Computed values

A neutral Pb vacancy in PbGeC2 in P-4m2 (32-atom cell) was studied in PBEsol, where its mean outward shift of the defect site's first shell of neighbours equals -0.021 Å and its largest shift of a host atom equals 0.243 Å. Within r²SCAN, a neutral Zr vacancy in α-ZrSi in Pnma (32-atom cell) is found to have a mean outward shift of the defect site's first shell of neighbours of -0.058 Å and a largest shift of a host atom of 0.093 Å. Within PBE, a neutral missing cobalt atom (V_Co) (next to 4 Co, 4 Fe and 4 Pt) in Co3Pt3Fe2 in P-4m2, #115 (supercell size: 32 atoms) is found to have a mean outward shift of the defect site's first shell of neighbours of -0.012 Å and a largest shift of a host atom of 0.070 Å. A neutral missing niobium atom (V_Nb) (next to 12 Co and 4 Nb) in Co8Nb3Ti in P-4m2, #115 (supercell size: 24 atoms) was studied in PBEsol, where its mean outward shift of the defect site's first shell of neighbours equals -0.044 Å and its largest shift of a host atom equals 0.287 Å. Within r²SCAN, a neutral antimony-on-arsenic antisite defect (Sb_As) in ordered AlAs0.25Sb0.75 in I-42m, #121 (supercell size: 32 atoms) is found to have a mean outward shift of the defect site's first shell of neighbours of 0.145 Å and a largest shift of a host atom of 0.146 Å. Within PBEsol, a neutral missing germanium atom (V_Ge) (site 2 of 2) in Si2CGe in P3m1, #156 (supercell size: 32 atoms) is found to have a mean outward shift of the defect site's first shell of neighbours of -0.554 Å and a largest shift of a host atom of 1.771 Å. A neutral missing fluorine atom (V_F) in K3CO3F in R-3c, #167 (supercell size: 32 atoms) was studied in PBE, where its mean outward shift of the defect site's first shell of neighbours equals 0.058 Å and its largest shift of a host atom equals 0.062 Å. Within PBEsol, a neutral Ru vacancy in RuPdSi4 in R-3m (24-atom cell) is found to have a mean outward shift of the defect site's first shell of neighbours of -0.186 Å and a largest shift of a host atom of 1.375 Å. A neutral Te vacancy (site 2 of 3) in Zn2SeTe in P3m1 (36-atom cell) was studied in PBE, where its mean outward shift of the defect site's first shell of neighbours equals -0.133 Å and its largest shift of a host atom equals 0.837 Å. Within r²SCAN, a neutral missing nickel atom (V_Ni) in CaF2-type nickel disilicide (supercell size: 24 atoms) is found to have a mean outward shift of the defect site's first shell of neighbours of -0.077 Å and a largest shift of a host atom of 0.150 Å. Within PBE, a neutral missing arsenic atom (V_As) in NiAs2O6 in P-31m, #162 (supercell size: 27 atoms) is found to have a mean outward shift of the defect site's first shell of neighbours of 0.122 Å and a largest shift of a host atom of 0.215 Å. A neutral Co-on-Fe antisite (site 3 of 4) in Fe7Co6Ni in P2/m (28-atom cell) was studied in PBE, where its mean outward shift of the defect site's first shell of neighbours equals 0.032 Å and its largest shift of a host atom equals 0.130 Å. Within PBE, a neutral Si vacancy (site 4 of 4) in GeSi2 in C2/m (36-atom cell) is found to have a mean outward shift of the defect site's first shell of neighbours of -0.155 Å and a largest shift of a host atom of 0.284 Å. A neutral missing zinc atom (V_Zn) in ZnMg2O3 in P-3m1, #164 (supercell size: 24 atoms) was studied in r²SCAN, where its mean outward shift of the defect site's first shell of neighbours equals 0.084 Å and its largest shift of a host atom equals 0.101 Å. A neutral iridium-on-molybdenum antisite defect (Ir_Mo) in IrMoTi2Si4 in Pm, #6 (supercell size: 32 atoms) was studied in PBE, where its mean outward shift of the defect site's first shell of neighbours equals -0.054 Å and its largest shift of a host atom equals 0.195 Å. A neutral missing nitrogen atom (V_N) (next to 6 Nb) in Nb3HfN4 in P-6m2, #187 (supercell size: 32 atoms) was studied in PBEsol, where its mean outward shift of the defect site's first shell of neighbours equals 0.000 Å and its largest shift of a host atom equals 0.043 Å.